DFT results

Q: What does PBEsol (partly with r2SCAN force constants) + T-matrix and Boltzmann transport give for an indium atom occupying a silicon lattice site (InSi) in 3C-silicon carbide (q = -1, without phonon-carrier scattering) (remark: the same calculation in r2SCAN missed its lab check on dopants that give free carriers; the defect's scattering is probably a little low; may not be converged in the phonon mesh; from a small supercell, whose images affect the defect strongly)?
A: The lattice thermal conductivity at 300 K (1e17 defects/cm³) is 477 W/(m K), the lattice thermal conductivity at 300 K (1e18 defects/cm³) is 447 W/(m K), the lattice thermal conductivity at 300 K (1e19 defects/cm³) is 355 W/(m K) and the lattice thermal conductivity at 300 K (1e20 defects/cm³) is 193 W/(m K).